Computed values

Within r2SCAN+rVV10, the reaction Si3H8(g) + H* → Si2H5* + SiH4(g) (exchange with a surface group; the molecule's Si atom gives one of its own H atoms to the leaving group, and takes the surface's) at a surface Si atom that is rebonded to a step on H-covered Si(001)-2×1 with rebonded SB steps (surface supercell of 4.73 nm²) is found to have a zero-point correction to the activation barrier (from the adsorbed state) of -0.03 eV, a zero-point correction to the transition-state energy (relative to the separated reactants) of -0.01 eV, a zero-point correction to the adsorption energy before reaction of 0.02 eV and a zero-point correction to the reaction energy (from the separated reactants to the separated products) of -0.01 eV.